First-principles data

substitutional Rh at a site 2.5 Å below the Cu(110) surface was studied in rev-vdW-DF2, where its Rh height above the topmost atoms of the clean surface equals -2.44 Å, its off-centre displacement of the rhodium atom equals 0.03 Å, its nearest-neighbor Rh–Cu distance equals 2.52 Å, its AIM atomic charge q_Rh equals -0.36 e and its maximum displacement of the host atoms equals 0.07 Å.

Within rev-vdW-DF2, substitutional Rh at a site 2.5 Å below the Mo(111) surface is found to have a Rh height above the topmost atoms of the clean surface of -2.53 Å, an off-centre displacement of the rhodium atom of 0.08 Å, a nearest-neighbor Rh–Mo distance of 2.59 Å, an AIM atomic charge q_Rh of -0.79 e and a maximum displacement of the host atoms of 0.06 Å.